Compound, Space group, System, Method, Result
HfRu2NiSi4, Pm, -0.5% uniaxial strain along [001], DFT-r2SCAN, volume per atom 14.3 Å³ per atom
Na2PbGeO4, #164, 4 GPa, DFT-PBE, density of states within about 0.2 eV of the Fermi energy 0.572 states/eV per atom